Computed values

r²SCAN run on Cu5 Mg1 (C2/m, no. 12), (110) slab, 10.0 Å film finished: work function = 4.45 eV
HSE03 run on Ca1 Ir2 Zr1 (P4/mmm, no. 123), (110) slab, 9.1 Å film finished: work function = 3.78 eV
GGA-PBEsol run on Ag1 Cu1 Hf1 In1, film with its surfaces parallel to the (110) planes, about 14 Å thick finished: work function = 4.41 eV
PBEsol+SOC run on hexagonal Laves phase Be₂Re, (10-10) slab, 11.3 Å film finished: work function = 4.68 eV
mBEEF run on Ga1 In1 N3 Y1, film with its surfaces parallel to the (100) planes, about 11 Å thick (on the ordered crystal's own axes), with As for the outermost N finished: work function = 5.50 eV
HSEsol run on Cr1 V11 (Cmmm, no. 65), (010) slab, 12.5 Å film finished: work function = 5.05 eV
r²SCAN run on Bi2 La6 Zn1 (P-62m, no. 189), (10-10) slab, 15.0 Å film finished: work function = 2.77 eV
vdW-DF-cx run on Ge1 Sb1 Te3, Se substituting for Sb (Se_Sb) in a sheet, 1 in 8 finished: work function = 4.98 eV